Computed values

clean Cu(111), band of the C-C stretch of CH bonded to two C (mixed with the bend of CH bonded to two C; the highest in wavenumber of 3 such; 2 modes per cell) at the reacting site after the step aniline → NHPh* + H* (aniline dissociates at a bond to H), 0.9 nm² cell by r2SCAN+rVV10 (remark: such values missed their lab check in r2SCAN+rVV10; the product may have lower forms) => harmonic wavenumber of the lowest mode in the band 1573 cm-1, harmonic wavenumber of the highest mode in the band 1597 cm-1
silicon (001) (clean, 2x1 reconstruction), band of the antisymmetric Ge-H stretch of GeH3 bonded to Ge (2 modes per cell) at the reacting site after the step GeH4(g) → GeH3* + H* (at neighbouring atoms of two dimers in one row (bare Ge and bare Ge)), 2.4 nm² cell by r2SCAN+rVV10 (remark: the product may have lower forms) => harmonic wavenumber of the lowest mode in the band 2152 cm-1, harmonic wavenumber of the highest mode in the band 2162 cm-1, vibrational wavenumber (harmonic, probing field normal to the surface) 2154 cm-1, harmonic wavenumber for an electric field parallel to the surface 2159 cm-1